Computed values

MgZnGa2Al2O8 in Imm2 was studied in GW (G₀W₀@r2SCAN), where its strong-absorption edge at α = 10 × 10⁴ cm⁻¹ equals 6.844 eV, its R(589 nm) equals 6.994 %, its real part of the complex refractive index at 589 nm equals 1.719, its optical extinction coefficient at a wavelength of 589 nm equals 0.000, its real part of the complex refractive index at 193 nm equals 1.996 and its optical extinction coefficient at a wavelength of 193 nm equals 0.095. Within r2SCAN+D3(BJ), trigonal ordered Ga0.75Al0.25Se0.75S0.25 in #156 (P = 1.5 GPa) is found to have a strong-absorption edge at α = 10 × 10⁴ cm⁻¹ of 3.181 eV, a R(589 nm) of 24.08 %, a real part of the complex refractive index at 589 nm of 2.926, an optical extinction coefficient at a wavelength of 589 nm of 0.056, a real part of the complex refractive index at 193 nm of 2.002 and an optical extinction coefficient at a wavelength of 193 nm of 2.320. When CuInS2 (chalcopyrite, I-42d) is measured, the refractive index is 2.6. Within evGW0@r2SCAN, CuAu-ordered CuInS2 in #115 is found to have a strong-absorption edge at α = 10 × 10⁴ cm⁻¹ of 2.077 eV, a R(589 nm) of 25.70 %, a real part of the complex refractive index at 589 nm of 2.964, an optical extinction coefficient at a wavelength of 589 nm of 0.494, a real part of the complex refractive index at 193 nm of 2.479 and an optical extinction coefficient at a wavelength of 193 nm of 1.860. Within PBEsol, trigonal Sr2SH2 in #164 (+6.75% shear, axes [1-100] and [0001]) is found to have a strong-absorption edge at α = 10 × 10⁴ cm⁻¹ of 3.091 eV, a R(589 nm) of 15.63 %, a real part of the complex refractive index at 589 nm of 2.308, an optical extinction coefficient at a wavelength of 589 nm of 0.000, a real part of the complex refractive index at 193 nm of 2.070 and an optical extinction coefficient at a wavelength of 193 nm of 1.437.